Q: What does PBEsol give for Ag$_{3}$Ge [Pm$\bar{3}$m, no. 221]?
A: The volume is 16.8 A^3/atom.

Q: What does PBEsol give for AlTa$_{2}$W$_{5}$ [Pm, no. 6]?
A: The ΔH$_{f}$ is 0.00 eV atom⁻¹.

Q: What does LDA give for YPd$_{2}$Pb$_{2}$ [I4/mmm, no. 139]?
A: The volume is 22.4 A^3/atom.

Task: estimate the r²SCAN result for BaNiGa$_{2}$ [Cmcm, no. 63] (+2.25% shear strain between [001] and [010]).
Answer: ⟨d$_{NN}$⟩ 2.639 Å, minimum distance from Ni to its nearest neighbors 2.449 Å and distance from nickel to the furthest atom in its first coordination sphere 2.492 Å

Q: What does LDA give for MoCrPt$_{6}$ [P4/mmm, no. 123] (+3% biaxial strain in the (100) plane)?
A: The net magnetization is 0.49 μB per atom.

Q: What does MACE-MPA-0 (machine-learned potential) give for NiSiP$_{2}$ [P$\bar{4}$m2, no. 115]?
A: The single-crystal elastic constant C44 is 49.14 GPa, the Poisson's ratio from the Hill-averaged bulk and shear moduli is 0.341, the polycrystalline P-wave velocity is 5.587 km s⁻¹, the transverse elastic wave velocity in the polycrystal is 2.746 km s⁻¹ and the elastic-constant Debye temperature T$_{D}$ is 358.1 K.

Task: estimate the r²SCAN result for Sr$_{2}$NiO$_{2}$Cl$_{2}$ [I4/mmm, no. 139] (spins alternating (101) planes).
Answer: net magnetization 0.00 μB per atom

Task: estimate the HSE06 result for Sc4HfTaCo6 [I4/mmm].
Answer: ΔH$_{f}$ -0.49 eV atom⁻¹

Task: estimate the PBEsol result for MoFe3 [P63/mmc].
Answer: density of states within about 0.2 eV of the Fermi energy 1.216 states/eV per atom, spin polarization P close to the Fermi level -20.26 % and maximum local spin moment 0.393 μB

Q: What does PBEsol give for GaAl$_{2}$As$_{3}$ [P3m1, no. 156]?
A: The volume is 22.9 A^3/atom.

Q: What does PBEsol+DMFT give for MoS$_{3}$ (molybdenum trisulfide) [P6$_{3}$, no. 173]?
A: The largest lasting magnetic moment of any d shell in the paramagnetic regime is 0.000 μB and the maximum equal-time d-shell moment is 1.747 μB.

Q: What does r²SCAN give for RbKCu2H4 [F-43m]?
A: The directionally averaged hole effective mass (harmonic mean) is 0.696 m_e.